At the r²SCAN+rVV10 level, NbBr3Cl in C2/m shows a conduction-band effective mass of 2.20 m_e.

At the r²SCAN+rVV10 level, TlYMnSe3 in Cmcm shows a conduction-band effective mass of 2.50 m_e.

At the r²SCAN+rVV10 level, Na3CuBr4 in I-42m shows a conduction-band effective mass of 0.37 m_e.

According to r²SCAN+rVV10, P4O9 in No. 167 has a conduction-band effective mass of 4.30 m_e.

At the r²SCAN+rVV10 level, RhTe6Br3 in R-3c shows a conduction-band effective mass of 0.52 m_e.

At the r²SCAN+rVV10 level, C16H12I2N4 in No. 14 shows a conduction-band effective mass of 16.00 m_e.

At the r²SCAN level, Cu6Y2Sr2Ba2O13 in No. 42 shows a conduction-band effective mass of 1.50 m_e.

At the r²SCAN level, beta-Ca3N2 shows a conduction-band effective mass of 0.31 m_e.

At the r²SCAN+rVV10 level, CaTl3Cs3Cl8 in No. 166 shows a conduction-band effective mass of 0.74 m_e.

At the r²SCAN level, HfRbCsF6 in No. 163 shows a conduction-band effective mass of 0.59 m_e.

According to r²SCAN, In3O3(PO4) in R3m has a conduction-band effective mass of 0.32 m_e.

At the r²SCAN+rVV10 level, SnTiSe3 in No. 62 shows a conduction-band effective mass of 0.97 m_e.

According to r²SCAN, RhRbS2 in No. 166 has a conduction-band effective mass of 0.45 m_e.

At the r²SCAN+rVV10 level, CuLi2NaBr4 in No. 121 shows a conduction-band effective mass of 0.36 m_e.

According to r²SCAN+U, MoCrGa2O6 in No. 15 has a conduction-band effective mass of 7.80 m_e.

At the r²SCAN+U level, MnK2Cl4F2 in No. 12 shows a conduction-band effective mass of 8.40 m_e.